NaFeAlH6 (P312, #149), Va_Na^×, 72 atoms per supercell, pure elements as reference | HSE06 (remark: doubtful: it includes the strain energy of another functional's geometry) | defect formation energy: 3.18 eV
ZrTi7N8 (Cmmm), neutral Ti vacancy (site 2 of 4), 32-atom cell, from the pure elements | PET-OMAD-S (machine-learned potential) | defect formation energy: 4.07 eV
HfRhGe (P31m, #157), Va_Ge^× (next to 3 Hf and 6 Rh), 27 atoms per supercell, pure elements as reference | HSE06 (remark: doubtful: it includes the strain energy of another functional's geometry) | defect formation energy: 1.89 eV
TaW5Mo6 (Immm, #71), Mo_W^× (site 2 of 3), 24 atoms per supercell, pure elements as reference | HSE06 (remark: doubtful: it includes the strain energy of another functional's geometry) | defect formation energy: 0.04 eV
Y3AuAl3Si2 (P31m, #157), Au_Y^×, 54 atoms per supercell, pure elements as reference | MACE-MPA-0 (machine-learned potential) | defect formation energy: 2.07 eV
Sc3AgAl3Ge2 (P31m, #157), Va_Al^×, 27 atoms per supercell, pure elements as reference | HSE06 (remark: doubtful: it includes the strain energy of another functional's geometry) | defect formation energy: 0.80 eV
Ge11Si (P-4m2), neutral Si vacancy, 48-atom cell, Ge-rich | r²SCAN | defect formation energy: 2.79 eV
Mg2Sc6N (Fm-3m, #225), Mg_Sc^×, 36 atoms per supercell, pure elements as reference | HSE06 (remark: doubtful: it includes the strain energy of another functional's geometry) | defect formation energy: 0.53 eV
Cs3ReO5 (Cmcm, #63), Va_O^× (site 1 of 3), 36 atoms per supercell, pure elements as reference | r²SCAN | defect formation energy: 3.44 eV
ordered W0.5Mo0.5Se2 (P-6m2, #187), F_i^×, 24 atoms per supercell, pure elements as reference | LDA (remark: doubtful: it includes the strain energy of another functional's geometry) | defect formation energy: -0.71 eV
In3GaSe2S2 (Pm, #6), In_Ga^× (next to 1 In and 3 S), 32 atoms per supercell, pure elements as reference | r2SCAN+rVV10 (remark: doubtful: it includes the strain energy of another functional's geometry) | defect formation energy: -0.08 eV
Ba2H3I (P-3m1, #164), F_i^×, 24 atoms per supercell, pure elements as reference | optB88-vdW | defect formation energy: -3.25 eV